Calculated properties

Crystal & Symmetry & System & Functional & Result & experiment \\
\hline
Mg2PdSn2 & - & (101) film, about 9 Å thick (on the ordered crystal's own axes) & GGA-PBEsol & DOS within ~0.2 eV of E$_{F}$ 0.220 states/eV per atom & - \\
ScTa4Fe5 & P4/mmm & (101) surface, 8.9 Å film & GGA-PBEsol & calculated E$_{gap}$ 0.0 eV & - \\
corundum-type In$_{2}$S$_{3}$ & - & Te$_{In}$, 1-in-16 replacement & HSE & calculated widest band gap in the vicinity of the Fermi level 1.373 eV; calculated highest occupied to lowest unoccupied eigenvalue gap 0.000 eV & undoped In2S3 (I41/amd): band gap 1.96 eV \\
tetragonal GaZnCa$_{6}$ & I4/mmm, tetragonal & - & HSE & DOS within ~0.2 eV of E$_{F}$ 0.560 states/eV per atom & - \\